Simulation summary

CaYPd5Si2 (space group P4/mmm) was studied in HISS, where its electronic density of states near the Fermi level (within about 0.4 eV) equals 0.359 states/eV per atom. Within PET-OMat-S (machine-learned potential), ordered Mg₀.₂₅Cd₀.₇₅Te (space group No. 221) is found to have a mixing enthalpy with respect to Fm3̄m CdTe and Fm3̄m MgTe of 8.824 meV per atom. A neutral Ni vacancy (4-fold site) in PtNi5Se8 (space group I-4m2) (28-atom cell) was studied in DFT-PBEsol, where its electronic density of states near the Fermi level (within about 0.4 eV) equals 0.557 states/eV per atom. Within DFT-r2SCAN, the (100) surface of Rh₃Zr₃Hf₂ (space group No. 71) (8.5 Å film) is found to have an average nearest-neighbour interatomic distance of 2.628 angstrom, a z_max − z_min of the slab's atomic positions of 6.872 angstrom and a shortest nearest-neighbor distance of 2.503 angstrom. Ta2NbW13 (space group Amm2) was studied in SCAN, where its calculated bandgap equals 0.00 eV. The (001) surface of MgCa₄ (space group No. 114) (15.4 Å film) was studied in MVS (remark: doubtful), where its electronic density of states near the Fermi level (within about 0.2 eV) equals 0.863 states/eV per atom. Within DFT-PBEsol, FeCoPtNi (space group Pmmm) is found to have an a-axis lattice constant of 3.584 angstrom, a lattice parameter b of 3.608 angstrom and a unit-cell parameter c of 3.685 angstrom. The (112̄0) surface of ordered Ga₀.₇₅Al₀.₂₅P₀.₂₅As₀.₇₅ (space group No. 156) (5.9 Å film) was studied in DFT-r2SCAN, where its specific surface energy equals 0.74 J/m2.